First-principles data

Compound	Space group	Theory	Remark	Mixing enthalpy with respect to Cmcm CoB and Cmcm NiB [meV atom⁻¹]
CoNiB2	Amm2, orthorhombic	WC	doubtful: it includes the strain energy of another functional's geometry	4.427